{"compound": "low-cristobalite SiO2(101) (single-silanol coverage: 4.9 nm⁻²)", "system": "band of the O-H stretch of OH bonded to Si (one mode per cell) at the reacting site before the step O-SiMe3* + Si2Cl6 → O-Si(SiCl3)Cl2* + SiMe3Cl (earlier: SiMe3(NMe2) binds at O-H and loses NMe2 as HNMe2; SiCl3 = trichlorosilyl), 1.6 nm² cell", "method": "r²SCAN+rVV10", "remark": "such values missed their lab check in r2SCAN+rVV10", "harmonic vibrational wavenumber ν̃ [cm⁻¹]": 3783, "anharmonic frequency (Morse estimate) [cm⁻¹]": 3594, "ν̃_harm with H replaced by ²H [cm⁻¹]": 2755}
{"compound": "β-Si3N4(0001) (NH2: 6.0 nm⁻², NH: 6.0 nm⁻²)", "system": "band of the symmetric C-H stretch of CH3 bonded to O (2 modes per cell) at the reacting site after the step N-H* + Si(nPr)(OMe)3 → N-Si(nPr)(OMe)2* + MeOH, 1.5 nm² cell", "method": "r²SCAN+rVV10", "remark": "such values missed their lab check in r2SCAN+rVV10; the product may have lower forms", "intensity-weighted average harmonic wavenumber [cm⁻¹]": 2979, "anharmonic frequency (Morse estimate) [cm⁻¹]": 2846, "ν̃_harm with H replaced by ²H [cm⁻¹]": 2133}